hybrid DFT (HSE06) gives AgAsO₄Sr (112) (space group Cmcm) (O termination above O, from the bulk band edges) an EA of 3.11 eV. DFT (r2SCAN) gives In₃Ni₂ (101̄0) (space group P3̄m1) (NiIn termination above NiIn) a vacuum work function of 4.25 eV. hybrid DFT (HSE06) predicts that antimony on the indium site (SbIn) in ClInS₄Sb₂ (space group C2/m) (remark: further charges may be stable) has a transition level ε(2+/0) measured from the VBM of 0.62 eV and a transition level ε(2+/0) measured down from the CBM of 1.58 eV. hybrid DFT (HSE06) gives Mg on Ga's site next to Te on P's site in zinc-blende GaP (space group F-43m) (remark: shallow levels aren't counted) an energetically favoured charge state throughout the gap of 0 e.